DFT results

r2SCAN+rVV10 predicts that O<sub>4</sub>Sn<sub>3</sub>Zn (space group No. 99) (at 6 GPa) has a theoretical energy gap of 0.2 eV.